Calculated properties

formula, symmetry, system, method, result
Mg2ScNbO6, R3, "S substituting for O (site 1 of 2), 1 of 24 replaced", HSE06, theoretical maximum gap around the Fermi energy 4.051 eV; theoretical HOMO-LUMO energy gap ΔE_HL 4.051 eV
Ba2Pt3Ga, Pmm2, "neutral Pt vacancy (next to 3 Pt), 24-atom cell, from the pure elements", PBEsol, formation enthalpy 0.88 eV